DFT-r2SCAN predicts that Pd2H3(10-14) surface in R-3c has a vacuum work function of 5.18 eV.

DFT-r2SCAN gives Mg11N(10-13) surface in P-3m1 a vacuum work function of 3.65 eV.

DFT-r2SCAN gives Lu3GeS2(0 0 1) surface in Immm a vacuum work function of 2.36 eV.

DFT-PBEsol gives the (001) surface of YSc2P2S in Immm a vacuum work function of 3.38 eV.

DFT-PBEsol predicts that Ni2CoSi6(1 0 1) surface in Cmcm (no spin) has a vacuum work function of 4.92 eV.

DFT-r2SCAN predicts that SnCoMn(0 2 1) surface in Cmcm has a vacuum work function of 3.94 eV.

DFT-r2SCAN gives the (10-10) surface of MoAl2 in P6222 a vacuum work function of 4.01 eV.

r²SCAN+D4 predicts that ditantalum carbide(10-14) surface in R-3m has a vacuum work function of 4.09 eV.

r²SCAN+D4 predicts that the (21-37) surface of WMo6 in R-3m has a vacuum work function of 4.05 eV.

DFT-r2SCAN gives Os3H(0001) surface in R-3c a vacuum work function of 5.11 eV.

DFT-r2SCAN gives the (11-20) surface of BaPd5 in P6/mmm a vacuum work function of 3.81 eV.

DFT-r2SCAN gives WSrO2N(0 1 1) surface in Pmma a vacuum work function of 3.56 eV.

r²SCAN+rVV10 gives Sc4YO(1 5 0) surface in Cmcm a vacuum work function of 3.74 eV.

r²SCAN+rVV10 gives Sc2SbTe(10-17) surface in R-3m a vacuum work function of 3.82 eV.

DFT-r2SCAN gives In2Zn2Pd5(11-20) surface in P-3m1 a vacuum work function of 4.60 eV.

r²SCAN+rVV10 predicts that As5Te4(10-11) surface in P-3m1 has a vacuum work function of 4.34 eV.